Calculated properties

Sr2ScTiO6 (Fm-3m) by r2SCAN → volume 13 Å³/atom
TiRhPtAu (I-4m2), (100) surface, 11.9 Å film by r2SCAN → surface energy 2.2 J/m2
TaNb2Ge2 (P4/mbm) by PET-OMAD-S (machine-learned potential) → elastic constant C44 104.2 GPa, highest zone-centre vibration of the computed cell 287.6 cm⁻¹, Poisson's ratio (Hill average) 0.294, longitudinal speed of sound in a polycrystal 5.278 km/s, transverse speed of sound in a polycrystal 2.851 km/s, elastic Debye temperature 373.8 K
BaCaCdAs2 (Cmc2_1), lanthanum replacing barium (La_Ba), 1/6 substitution by vdW-DF3-opt1 → calculated widest gap near the Fermi level 0.650 eV, calculated gap between filled and empty levels 0.000 eV
TaN (P-62m), (10-10) surface, 16.5 Å film by WC → density of states within about 0.2 eV of the Fermi level 0.242 states/eV per atom
Co2Se3 (R-3c), (0001) surface plane, 5.2-Å-thick slab by PBEsol → density of states within about 0.4 eV of the Fermi level 0.895 states/eV per atom, spin polarisation near the Fermi level 7.94 %, largest spin moment on one atom 1.455 μB
Ti6RuCu5 (Cmm2), (010) surface plane, 13.1-Å-thick slab by r2SCAN+rVV10 → surface energy 2.1 J/m2
Ag4Al3 (R3m), (11-20) surface plane, 4.4-Å-thick slab by HSE06 (remark: doubtful) → density of states within about 0.2 eV of the Fermi level 0.381 states/eV per atom
ZrS2 (R-3m), sheet, 3 layers by rVV10 → hole mass (harmonic mean over directions) 0.282 m_e
Sc5GeSe5 (C2/m), (100) surface plane, 11.4-Å-thick slab by HSE03 → calculated band gap 0.0 eV
NiTi (Pnma), (001) surface plane, 10.1-Å-thick slab by PET-OMat-S (machine-learned potential) → surface energy 2.0 J/m2
CaZnSi (P6_3/mmc), tin replacing silicon (Sn_Si), dopant: Sn, 12.5% by HSE06 → density of states within about 0.4 eV of the Fermi level 0.181 states/eV per atom